* gaseous RuBr⁻, quintet, anion of: ruthenium monobromide: ωB97X-D3(BJ) Hirshfeld partial charge on ruthenium -0.48 e, Hirshfeld partial charge on bromine -0.52 e, Hirshfeld spin population on the Ru atom 3.83, Hirshfeld spin population on the Br atom 0.17
* gaseous Ru(acac)(CO)⁺, singlet, cation of: (acetylacetonato)(carbonyl)ruthenium: ωB97X-D3(BJ) Hirshfeld partial charge on ruthenium 0.71 e, Hirshfeld charge on the acac ligand 0.19 e, CO ligand charge (Hirshfeld) 0.10 e
* gaseous RuCl2⁺, quartet, cation of: ruthenium dichloride: ωB97X-D3(BJ) Hirshfeld partial charge on ruthenium 0.85 e, Hirshfeld charge per Cl atom 0.08 e, Hirshfeld spin population on the Ru atom 2.44, Hirshfeld spin on each Cl 0.28
* gaseous Ru(acac)(cod)⁺, triplet, cation of: (acetylacetonato)(1,5-cyclooctadiene)ruthenium: ωB97X-D3(BJ) Hirshfeld partial charge on ruthenium 0.64 e, Hirshfeld charge on the acac ligand 0.01 e, Hirshfeld charge on the 1,5-cyclooctadiene ligand 0.35 e, Hirshfeld spin population on the Ru atom 1.82, Hirshfeld spin population on the acetylacetonato ligand 0.13, Hirshfeld spin population on the 1,5-cyclooctadiene ligand 0.05
* gaseous Ru(NMe2)2⁻, quartet, anion of: bis(dimethylamido)ruthenium: ωB97X-D3(BJ) (remark: a ground state's spin is unsure) Hirshfeld partial charge on ruthenium 0.01 e, Hirshfeld charge on each NMe2 ligand -0.51 e, Hirshfeld spin population on the Ru atom 2.63, Hirshfeld spin population ρ_s of each NMe₂ ligand 0.19
* gaseous RuI4, name: ruthenium tetraiodide: ωB97X-D3(BJ) Hirshfeld partial charge on ruthenium 0.22 e, Hirshfeld charge per I atom -0.06 e
* gaseous RuH⁺, quintet, cation of: ruthenium monohydride: ωB97X-D3(BJ) (remark: a ground state's spin is unsure) Hirshfeld partial charge on ruthenium 1.00 e, Hirshfeld partial charge on hydrogen 0.00 e, Hirshfeld spin population on the Ru atom 3.81, Hirshfeld spin population on the H atom 0.18
* gaseous RuBr2(CO)⁺, quartet, cation of: dibromo(carbonyl)ruthenium: ωB97X-D3(BJ) (remark: a ground state's spin is unsure) Hirshfeld partial charge on ruthenium 0.64 e, Hirshfeld charge per Br atom 0.07 e, CO ligand charge (Hirshfeld) 0.21 e, Hirshfeld spin population on the Ru atom 2.11, Hirshfeld spin on each Br 0.44, Hirshfeld N_α − N_β for the carbonyl ligand 0.02
* gaseous Ru(CO)(PMe3), name: carbonyl(trimethylphosphine)ruthenium: ωB97X-D3(BJ) (remark: a ground state's spin is unsure) Hirshfeld partial charge on ruthenium 0.04 e, CO ligand charge (Hirshfeld) -0.23 e, Hirshfeld charge on the trimethylphosphine ligand 0.19 e
* gaseous RuO2H⁻, singlet, anion of: hydridodioxoruthenium: ωB97X-D3(BJ) Hirshfeld partial charge on ruthenium 0.14 e, Hirshfeld charge per O atom -0.48 e, Hirshfeld partial charge on hydrogen -0.17 e
* gaseous RuF2(CO)4⁻, doublet, in loosely held pieces, anion of: tetracarbonyldifluororuthenium: ωB97X-D3(BJ) Hirshfeld partial charge on ruthenium 0.34 e, Hirshfeld charge per F atom -0.41 e, Hirshfeld spin population on the Ru atom 0.60, Hirshfeld spin on each F 0.03
* gaseous Ru(allyl)2⁺, doublet, cation of: bis(allyl)ruthenium: ωB97X-D3(BJ) Hirshfeld partial charge on ruthenium 0.56 e, Hirshfeld charge on each allyl ligand 0.22 e, Hirshfeld spin population on the Ru atom 1.00, Hirshfeld spin population on each allyl ligand 0.00
* gaseous Ru(PMe3)⁻, doublet, anion of: (trimethylphosphine)ruthenium: ωB97X-D3(BJ) Hirshfeld partial charge on ruthenium -0.73 e, Hirshfeld charge on the trimethylphosphine ligand -0.27 e, Hirshfeld spin population on the Ru atom 0.99, trimethylphosphine ligand spin population (Hirshfeld analysis) 0.02
* gaseous Ru(CO)3⁻, doublet, anion of: tricarbonylruthenium: ωB97X-D3(BJ) Hirshfeld partial charge on ruthenium -0.01 e, min. signed Hirshfeld charge on one CO ligand -0.35 e, most positive carbonyl ligand charge (Hirshfeld) -0.29 e, Hirshfeld spin population on the Ru atom 0.59, lowest spin population on any one carbonyl ligand from Hirshfeld analysis 0.09, maximum Hirshfeld spin on an individual carbonyl ligand 0.16
* gaseous RuI(CO)3⁻, singlet, anion of: tricarbonyliodoruthenium: ωB97X-D3(BJ) Hirshfeld partial charge on ruthenium 0.05 e, Hirshfeld partial charge on iodine -0.43 e, min. signed Hirshfeld charge on one CO ligand -0.23 e, most positive carbonyl ligand charge (Hirshfeld) -0.20 e
* gaseous RuOCl3, name: trichlorooxoruthenium: ωB97X-D3(BJ) Hirshfeld partial charge on ruthenium 0.66 e, Hirshfeld partial charge on oxygen -0.20 e, Hirshfeld q_min(Cl) -0.16 e, most positive Hirshfeld charge on a single Cl atom -0.15 e, Hirshfeld spin population on the Ru atom 0.62, Hirshfeld spin population on the O atom 0.20
* gaseous Ru(CO)4(OH2)⁻, doublet, in loosely held pieces, anion of: aquatetracarbonylruthenium: ωB97X-D3(BJ) Hirshfeld partial charge on ruthenium 0.08 e, Hirshfeld spin population on the Ru atom 0.50
* gaseous Ru(MeCp)⁻, triplet, anion of: (methylcyclopentadienyl)ruthenium: ωB97X-D3(BJ) (remark: a ground state's spin is unsure) Hirshfeld partial charge on ruthenium -0.38 e, sum of Hirshfeld atomic charges over the MeCp ligand -0.62 e, Hirshfeld spin population on the Ru atom 1.77, Hirshfeld-partitioned spin population of the methylcyclopentadienide ligand 0.23
* gaseous RuOBr2⁻, doublet, anion of: dibromooxoruthenium: ωB97X-D3(BJ) Hirshfeld partial charge on ruthenium 0.20 e, Hirshfeld partial charge on oxygen -0.37 e, Hirshfeld charge per Br atom -0.41 e, Hirshfeld spin population on the Ru atom 0.72, Hirshfeld spin population on the O atom 0.23, Hirshfeld spin on each Br 0.02
* gaseous RuF2(CO)2⁻, doublet, anion of: dicarbonyldifluororuthenium: ωB97X-D3(BJ) Hirshfeld partial charge on ruthenium 0.34 e, Hirshfeld charge per F atom -0.46 e, net Hirshfeld charge of each carbonyl (CO) ligand -0.21 e, Hirshfeld spin population on the Ru atom 1.00, Hirshfeld spin on each F 0.01, spin population of each coordinated CO from Hirshfeld analysis -0.01
* gaseous Ru(CO)2(PH3)⁺, doublet, cation of: dicarbonyl(phosphine)ruthenium: ωB97X-D3(BJ) Hirshfeld partial charge on ruthenium 0.46 e, min. signed Hirshfeld charge on one CO ligand 0.06 e, most positive carbonyl ligand charge (Hirshfeld) 0.12 e, Hirshfeld partial charge on the phosphine ligand 0.37 e, Hirshfeld spin population on the Ru atom 0.98, spin population of each coordinated CO from Hirshfeld analysis 0.01
* gaseous Ru(Me-amd)(CO)2, name: dicarbonyl(N,N'-dimethylacetamidinato)ruthenium: ωB97X-D3(BJ) Hirshfeld partial charge on ruthenium 0.36 e, Hirshfeld charge on the N,N'-dimethylacetamidinato ligand -0.16 e, net Hirshfeld charge of each carbonyl (CO) ligand -0.10 e, Hirshfeld spin population on the Ru atom 0.99, Hirshfeld spin population on the N,N'-dimethylacetamidinato ligand 0.02, spin population of each coordinated CO from Hirshfeld analysis -0.01
* gaseous RuF2Cl2⁻, quartet, anion of: dichlorodifluororuthenium: ωB97X-D3(BJ) Hirshfeld partial charge on ruthenium 0.45 e, Hirshfeld charge per F atom -0.34 e, Hirshfeld charge per Cl atom -0.38 e, Hirshfeld spin population on the Ru atom 2.47, Hirshfeld spin on each F 0.15, Hirshfeld spin on each Cl 0.12
* gaseous RuH2(CO)2⁺, doublet, rearranged, cation of: dicarbonyldihydridoruthenium: ωB97X-D3(BJ) Hirshfeld partial charge on ruthenium 0.56 e, Hirshfeld charge per H atom 0.06 e, Hirshfeld spin population on the Ru atom 0.97, Hirshfeld spin on each H 0.01